Computed values

When OSr₂Te (Cmcm) is calculated with vdW-DF-cx (remark: doubtful: it includes the strain energy of another functional's geometry), the formation enthalpy is -2.27 eV/atom.

We ran r2SCAN+D3(BJ)+SOC on Mg5Pt2 (C2/c) (remark: doubtful: it includes the strain energy of another functional's geometry) and found that its formation enthalpy is -0.62 eV/atom.

When FeSSe (P2₁3) is calculated with r2SCAN+rVV10, the formation enthalpy is -0.46 eV/atom.

We ran r2SCAN+rVV10 on CaGa4O7 (C2/c) and found that its formation enthalpy is -2.34 eV/atom.

We ran r²SCAN on Cd₄HgS₅ (Imm2) and found that its formation enthalpy is -0.67 eV/atom.

When Bi₂Cu₂HfO₄SSe (Cmcm) is calculated with SevenNet-l3i5 (machine-learned potential), the formation enthalpy is -1.42 eV/atom.

When a sheet of Mo₂NbSe₆ (Cm) (1L) is calculated with rVV10, the formation enthalpy is -0.55 eV/atom.

When Pb₄S₃Se₂Sn (Imm2) is calculated with r²SCAN, the formation enthalpy is -0.62 eV/atom.

We ran rSCAN on Cs2NaScH6 (Fm-3m) (remark: doubtful: it includes the strain energy of another functional's geometry) and found that its formation enthalpy is -0.37 eV/atom.

We ran HSE06 on MoCoP (Pnma) (remark: doubtful: it includes the strain energy of another functional's geometry) and found that its formation enthalpy is -0.47 eV/atom.

When CrN (I4/m) is calculated with LDA (remark: doubtful: it includes the strain energy of another functional's geometry), the formation enthalpy is -0.86 eV/atom. In experiments on CrN (Fm-3m), the formation enthalpy is -120 kJ/mol.

We ran HSE06+D3(BJ) on TaMoTe4 (Pmn21) (remark: doubtful: it includes the strain energy of another functional's geometry) and found that its formation enthalpy is -0.37 eV/atom.

When SnGeSb4Te8 (C2/m) is calculated with r2SCAN+rVV10, the formation enthalpy is -0.14 eV/atom.

When O₇Si₂Y₂ (P4₃2₁2) is calculated with SevenNet-0+D3(BJ) (machine-learned potential), the formation enthalpy is -3.33 eV/atom.

When Pd₂Pt₆Ru (Immm) is calculated with PET-OMat-S (machine-learned potential), the formation enthalpy is 0.00 eV/atom.

We ran MACE-MPA-0+D3(BJ) (machine-learned potential) on a sheet of ThOI2 (R3m) (1 layer) and found that its formation enthalpy is -2.52 eV/atom.

We ran LDA on FeMnNi₉Pt (Amm2) (remark: doubtful: it includes the strain energy of another functional's geometry) and found that its formation enthalpy is 0.00 eV/atom.

When F₈LiNaY₂ (Cmcm) is calculated with r²SCAN, the formation enthalpy is -4.03 eV/atom.

When GePb₃Si₄Y₆ (P1) is calculated with r²SCAN, the formation enthalpy is -0.66 eV/atom.

We ran HSE06 on Pt₂TiV₅ (P-4m2) and found that its formation enthalpy is -0.57 eV/atom.

When Ca₃H₂Pb (Cmcm) is calculated with PBEsol, the formation enthalpy is -0.64 eV/atom.

We ran r2SCAN+D3(BJ) on AsIrTe (Pca2₁) and found that its formation enthalpy is -0.53 eV/atom.

We ran r2SCAN+rVV10 on Ir₂LaMg₄ (P4₂/mnm) (remark: doubtful: it includes the strain energy of another functional's geometry) and found that its formation enthalpy is -0.44 eV/atom.

When GeIn₂Te (I-42d) is calculated with r²SCAN, the formation enthalpy is -0.25 eV/atom.

We ran SevenNet-0 (machine-learned potential) on F₈SrY₂ (C2) and found that its formation enthalpy is -3.99 eV/atom.

We ran optPBE-vdW on triclinic BiNbO₄ (remark: doubtful: it includes the strain energy of another functional's geometry) and found that its formation enthalpy is -2.35 eV/atom.

We ran PBEsol on Au4Ag5 (I4/mmm) and found that its formation enthalpy is -0.05 eV/atom.

When Al₆Co₂Ni₂RhRu (Pmm2) is calculated with r²SCAN, the formation enthalpy is -0.74 eV/atom.

When Ba2AgAuAs2 (P-6m2) is calculated with PBEsol, the formation enthalpy is -0.88 eV/atom.

When PdTiZn₂ (F-43m) is calculated with r²SCAN, the formation enthalpy is -0.42 eV/atom.

When BiScTe₃ (R3m) is calculated with PET-OMat-S+D3(BJ) (machine-learned potential), the formation enthalpy is -0.34 eV/atom.

When Zr5Ru4Cu (P4/mmm) is calculated with LDA (remark: doubtful: it includes the strain energy of another functional's geometry), the formation enthalpy is -0.53 eV/atom.